Calculated properties

monoclinic calcium monocarbide (C2/m, monoclinic) by r2SCAN+rVV10 => shear modulus G 13.5 GPa, modulus of elasticity in tension 35.5 GPa, Poisson ratio (ν) 0.31, theoretical density 1.95 g/cm³, bulk modulus of elasticity 31.7 GPa, universal anisotropy index A^U 2.3
Cs3Ru2Cl9 (P63/mmc) by r2SCAN+rVV10 => Cs 5p orbital occupancy per atom 6.0, barycentre of the filled part of the Cs 5p band referenced to the valence band edge E_v -7.13 eV, Ru 4d orbital occupancy per atom 6.6, barycentre of the filled part of the Ru 4d band referenced to the valence band edge E_v -2.31 eV, Cl 3p orbital occupancy per atom 5.4, barycentre of the filled part of the Cl 3p band referenced to the valence band edge E_v -2.98 eV
monoclinic sodium dysprosium thulium selenide (Na₂DyTmSe₄) (P2/m, monoclinic) by r2SCAN+rVV10 => hole effective mass along the a axis 0.52 m_0, hole eff. mass (b direction) 0.52 m_0, hole effective mass perpendicular to the ab plane 3.0 m_0
orthorhombic Y-Zn-Sn compound Y₆Zn₅Sn (Immm, orthorhombic) by DFT-r2SCAN => formation energy per atom -0.46 eV atom⁻¹
Sr2Au3Bi (Fmmm) by DFT-r2SCAN => DOS at the Fermi level (SOC included) 0.34 per eV per atom
orthorhombic yttrium cobalt telluride (Y₅Co₂Te₂) (Cmcm, orthorhombic) by r2SCAN+rVV10 => bulk modulus K 66 GPa
LiPrGe2 (Pnma) by DFT-r2SCAN => average interband contribution to Im(ε) in the 800–2500 nm range 19
orthorhombic Sc-Ga compound Sc₃Ga₅ (Cmcm, orthorhombic) by DFT-r2SCAN => Sc 3d partial density of states at the Fermi level per eV per Sc atom 0.71, Ga 4s partial density of states at the Fermi level per eV per Ga atom 0.029, Ga 4p partial density of states at the Fermi level per eV per Ga atom 0.23